PET-OMat-S (machine-learned potential) run on GaMnNb (space group I4mm) finished: compression modulus = 120 GPa
DFT-r2SCAN run on WTaAs₂ (space group Imm2) finished: compression modulus = 203 GPa
DFT-PBEsol run on CuPdSc (space group I4mm) finished: compression modulus = 128 GPa
DFT-PBEsol run on CdPb₄Se₅ (space group R-3m) finished: compression modulus = 57 GPa